Computed values

Task: estimate the r2SCAN result for Fe₁₁Ru₅ (P4/mmm, #123).
Answer: net magnetization 2.19 Bohr magnetons per atom

Q: What does r2SCAN give for Ba₂N₅W₂ (P2₁/c, #14)?
A: The net magnetization is 0.00 Bohr magnetons per atom.

Task: estimate the PBEsol result for Ti3Cu2O (P4132).
Answer: net magnetization 0.00 Bohr magnetons per atom

Q: What does HSEsol give for Al₈As₈Ga₈NP₇ (P1, #1)?
A: The net magnetization is 0.00 Bohr magnetons per atom.

Q: What does PBEsol give for pyrite-type Ir₃Te₈ (R-3, #148)?
A: The net magnetization is 0.00 Bohr magnetons per atom.

Q: What does r2SCAN+rVV10 give for ordered CdSe₀.₅S₀.₅ (I-42d, #122)?
A: The net magnetization is 0.00 Bohr magnetons per atom.

Task: estimate the r2SCAN result for Ti8BC7 (Fm-3m).
Answer: net magnetization 0.00 Bohr magnetons per atom

Task: estimate the r2SCAN+U result for Cr₇Nd₈O₂₄Y (P-1, #2) (remark: 4f moments left out).
Answer: net magnetization 0.07 Bohr magnetons per atom

Task: estimate the r2SCAN+U result for Li₆Mn₉O₂₀ (P-1, #2).
Answer: net magnetization 0.43 Bohr magnetons per atom

Q: What does r2SCAN give for La8Ir24AuAl15 (Cmm2)?
A: The net magnetization is 0.00 Bohr magnetons per atom.

Q: What does PBEsol give for O₂Zr₅ (C2/c, #15)?
A: The net magnetization is 0.00 Bohr magnetons per atom.

Q: What does HSE06 give for CaO₅SiV (P2₁/c, #14)?
A: The net magnetization is 0.00 Bohr magnetons per atom.

Task: estimate the r2SCAN result for C-type Nd₂O₃ (remark: 4f moments left out).
Answer: net magnetization 0.00 Bohr magnetons per atom

Task: estimate the r2SCAN+U result for Fe₂O₁₈Se₆Sr₃ (R-3c, #167).
Answer: net magnetization 0.00 Bohr magnetons per atom

Q: What does r2SCAN give for Mn2Ni5Si (Pbam)?
A: The net magnetization is 1.26 Bohr magnetons per atom.

Q: What does HSE06 give for As₄Ga₄HgS (R3m, #160)?
A: The net magnetization is 0.00 Bohr magnetons per atom.

Task: estimate the r2SCAN result for Hf₆NP₂ (C2/m, #12).
Answer: net magnetization 0.00 Bohr magnetons per atom

Task: estimate the r2SCAN+rVV10 result for SrCa4O5 (C2/m).
Answer: net magnetization 0.00 Bohr magnetons per atom

Q: What does r2SCAN give for CoLa₆Sn₂ (Amm2, #38)?
A: The net magnetization is 0.00 Bohr magnetons per atom.

Q: What does r2SCAN give for Ni₁₅Si₂₄Ta (P3m1, #156)?
A: The net magnetization is 0.00 Bohr magnetons per atom.

Q: What does r2SCAN give for Al24TiB7N32 (P1) (remark: the magnetic order is undecided)?
A: The net magnetization is 0.02 Bohr magnetons per atom.

Task: estimate the r2SCAN result for FePTi (P-62m, #189).
Answer: net magnetization 0.00 Bohr magnetons per atom

Task: estimate the r2SCAN+D4 result for tetragonal BiLaOS₂.
Answer: net magnetization 0.00 Bohr magnetons per atom

Q: What does r2SCANh give for InGa8Al7As8P8 (P1)?
A: The net magnetization is 0.00 Bohr magnetons per atom.

Task: estimate the r2SCAN+rVV10 result for Ga₇Sr₂Zn (P-4m2, #115).
Answer: net magnetization 0.00 Bohr magnetons per atom

Q: What does r2SCANh give for Ba₂NO₃P (Pnma, #62)?
A: The net magnetization is 0.00 Bohr magnetons per atom.

Task: estimate the r2SCAN result for EuHfN₂ (R-3m, #166).
Answer: net magnetization 0.00 Bohr magnetons per atom

Q: What does r2SCAN+rVV10 give for PtSe₄ (P2₁/c, #14)?
A: The net magnetization is 0.00 Bohr magnetons per atom.

Q: What does PBEsol give for Ti3Si4 (Cmcm)?
A: The net magnetization is 0.00 Bohr magnetons per atom.

Q: What does r2SCAN give for γ-Ni₂Zn₁₁?
A: The net magnetization is 0.00 Bohr magnetons per atom.

Task: estimate the r2SCAN0 result for Hf₇NbO₁₆ (P1, #1) (remark: the magnetic order is undecided).
Answer: net magnetization 0.04 Bohr magnetons per atom

Task: estimate the r2SCAN+U result for FeK₂Li₃O₄ (P2₁/c, #14).
Answer: net magnetization 0.00 Bohr magnetons per atom